compound & space group & theory & enthalpy of formation [eV/atom] \\
\hline
CdPO3 & R3, No. 146 & PBE+D3(BJ) & -1.43 \\